Simulation summary

monoclinic Ir5Mo (space group #12) was studied in MS-PBEl, where its theoretical E_g equals 0.00 eV.